Computed values

ZrHf2S6 (C2/m), nanosheet, 1L nanosheet
functional: HSE06@PBE
ionization energy: 6.9 eV

LiSbO2 (P4mm), nanosheet, 1L nanosheet
functional: PBE0@PBE
remark: doubtful
ionization energy: 6.5 eV

Al4GaAs3Sb2(11-20) slab (R3m), film thickness 8.3 Å
functional: r2SCAN
ionization energy: 5.3 eV

HfZrSn2S8 (Pm), sheet, 1 layer
functional: PBE+D3(BJ)
ionization energy: 6.6 eV